Computed values

[r2SCAN] NiIrCa (C2/m, monoclinic), Ir_Ni[0] defect, 36-atom simulation cell, with respect to the elemental phases: E_f = -0.54 eV